{"compound": "Cd2P4SiSn (100) surface", "space_group": "I-4, tetragonal", "system": "thickness t = 11.5 Å", "method": "HSE06", "computed direct gap E_g,dir [eV]": 1.494}
{"compound": "I3InSn (110) surface", "space_group": "C2/m, monoclinic", "system": "thickness t = 8.6 Å", "method": "HISS+SOC", "computed direct gap E_g,dir [eV]": 2.808}
{"compound": "GeLaSeY (11-20) surface", "space_group": "R3m, rhombohedral", "system": "thickness t = 4.2 Å", "method": "PBEsol", "computed direct gap E_g,dir [eV]": 0.531}
{"compound": "Pt2PdSe6", "space_group": "P-31m", "system": "sheet, 1 layer", "method": "r2SCAN+rVV10", "computed direct gap E_g,dir [eV]": 1.355}